When a pair made of nitrogen at the oxygen position and sulfur at the oxygen position (NO–SO) in beta-gallium oxide (charge +3, on the O site with 3 Ga at 1.84 to 1.94 Å) is calculated with DFT (r2SCAN), the Bader charge of O (one atom 3.3 Å from the defect's centre) is -1.30 e, the Bader charge of Ga (one atom 3.4 Å from the defect's centre) is 1.98 e, the Bader charge of O (one atom 3.4 Å from the defect's centre) is -1.28 e, the Bader charge of Ga (one atom 3.5 Å from the defect's centre) is 1.94 e, the Bader charge of O (one atom 3.6 Å from the defect's centre) is -1.29 e and the Bader charge of O (one atom 3.8 Å from the defect's centre) is -1.30 e.